First-principles data

formula & space group & case & functional & remark & result \\
\hline
BiInTe$_{2}$ & R$\bar{3}$m, #166 & (11$\bar{2}$0) facet, 9.0 Å film & DFT (PBEsol) & - & conduction band minimum below the vacuum level 4.00 eV \\
Pt5Ge & C2/m & (110) surface, 8.9 Å film & BEEF-vdW & doubtful: it includes the strain energy of another functional's geometry & surface energy 1.34 J/m² \\
9R-BaO$_{3}$Ru & R$\bar{3}$m, #166 & substitutional cobalt on the ruthenium site (CoRu) (site 1 of 2), 11.1% Co & r2SCAN meta-GGA & - & a-axis length 5.740 Å; c-axis length 21.45 Å; average bond length at the dopant site (6 nearest neighbors) 1.910 Å; relative change in volume per atom -0.883 % \\
Ta$_{3}$W & P4/mmm, #123 & substitutional hafnium on the tungsten site (HfW), 1 in 8 & r2SCAN meta-GGA & - & a-axis length 4.634 Å; c-axis length 3.276 Å; average bond length at the dopant site (8 nearest neighbors) 2.910 Å; relative change in volume per atom 1.119 % \\